At the r2SCAN on HSE06 geometries level, a vacancy on the O sublattice complexed with In on the Ga site in beta-gallia in C2/m (spin-1/2 complex with net charge +1 and nearly Cs symmetry, on the gallium and oxygen sites with 4 O and 3 Ga neighbors at mean distances of 1.84 and 1.91 Å respectively) (remark: this charge is never the stable one) shows a total gallium spin population of 0.17 electrons, a total indium spin population of 0.42 electrons and a total oxygen spin population of 0.41 electrons.

According to r2SCAN on HSE06 geometries, an interstitial H atom complexed with a vacancy on the Ga sublattice in 3C-gallium(III) phosphide (Q = -1, S = 1/2, point group ~Cs) has a total gallium spin population of 0.07 electrons, a total hydrogen spin population of 0.02 electrons and a total phosphorus spin population of 0.91 electrons.